Simulation summary

HgInPSe (R3m, No. 160), (11-20) face, slab thickness = 8.4 Å / WC (remark: doubtful: it includes the strain energy of another functional's geometry) / surface energy 0.5 J/m^2
HfRuSi (Pnma, No. 62), (100) face, slab thickness = 9.5 Å / PET-OMAD-S (machine-learned potential) / surface energy 2.6 J/m^2